{"compound": "a-InGaZnO4 (6.9 OH/nm²)", "system": "surface Zn atom (bonded to 4 O; 2.6 Å below the adsorbate-free surface's top heavy atom; one of 2 alike) beside reacted SiMe3Cl (split into C3H9Si (on O) and Cl (on In)), adsorbate coverage of 0.86 per nm²", "method": "r²SCAN+rVV10", "remark": "one small patch, and a learned potential made the glass; the surface is metastable, as it has a lower form; other products may be lower", "shortest Zn–O bond length [Å]": 1.88, "d_max(Zn–O) [Å]": 2.00}